HSE06 gives the Ca-N pair (Ca(La)–N(O)) in rhombohedral lanthanum aluminum oxide (remark: Ca_La–N_O(+5) may not be converged) a spin magnetic moment in the +5 charge state of 1 μ_B.
HSE06 gives Ca on Hf's site next to Lu on Hf's site in monoclinic HfO2 (P21/c) a spin magnetic moment in the -3 charge state of 0 μ_B.
HSE06 predicts that the B-N pair (B(Si)–N(O)) in quartz (silicon dioxide) (#154) (remark: B_Si–N_O(+3) may not be converged; the host may rearrange around B_Si–N_O(+3)) has a spin magnetic moment in the +3 charge state of 1 μ_B.
HSE06 gives the Ca-N pair (Ca(Al)–N(O)) in α-aluminium oxide (remark: Ca_Al–N_O(+4) can rearrange into a lower defect; Ca_Al–N_O(+4) may not be converged; the host may rearrange around Ca_Al–N_O(+4)) a spin magnetic moment in the +4 charge state of 0 μ_B.
HSE06 gives the S-Sn pair (S(As)–Sn(In)) in CuAu-I ordered In0.5Ga0.5As (#115) (alloy in an ordered configuration) a spin magnetic moment in the +2 charge state of 0 μ_B.
HSE06 gives Al on Ge's site next to Si on Ge's site in α-quartz GeO2 (P3121) a spin magnetic moment in the +1 charge state of 2 μ_B, a spin magnetic moment in the 0 charge state of 1 μ_B and a spin magnetic moment in the -1 charge state of 0 μ_B.
HSE06 gives the Mg-vacancy pair (Mg(Zn)–V(In)) in monoclinic IGZO (InGaZnO4) (#10) (alloy in an ordered configuration) (remark: Mg_Zn–v_In(-2) can rearrange into a lower defect; Mg_Zn–v_In can rearrange into a lower defect) a spin magnetic moment in the -2 charge state of 1 μ_B.
HSE06 gives S on O's site next to interstitial O in beta-Ga2O3 (C2/m) (remark: S_O–O_i(+4) can rearrange into a lower defect; S_O–O_i(+4) may not be converged; the host may rearrange around S_O–O_i(+4)) a spin magnetic moment in the +4 charge state of 0 μ_B.
HSE06 gives the Mg-vacancy pair (Mg(B)–V(B)) in hexagonal boron nitride (remark: Mg_B–v_B(0) can rearrange into a lower defect; Mg_B–v_B(0) has rearranged away from the named sites; Mg_B–v_B can rearrange into a lower defect) a spin magnetic moment in the 0 charge state of 2 μ_B.
HSE06 predicts that the Ga-Sr pair (Ga(Zr)–Sr(Zr)) in m-zirconium oxide (remark: the host may rearrange around Ga_Zr–Sr_Zr(-1)) has a spin magnetic moment in the -1 charge state of 0 μ_B.
HSE06 gives the Ga-Mg pair (Ga(Hf)–Mg(Hf)) in monoclinic ordered Hf0.5Zr0.5O2 (#7) (alloy in an ordered configuration) (remark: the host may rearrange around Ga_Hf–Mg_Hf(-1)) a spin magnetic moment in the -1 charge state of 0 μ_B.
HSE06 gives the C-F pair (C(O)–F(i)) in bixbyite indium sesquioxide (#206) (remark: C_O–F_i(+2) can rearrange into a lower defect) a spin magnetic moment in the +2 charge state of 1 μ_B.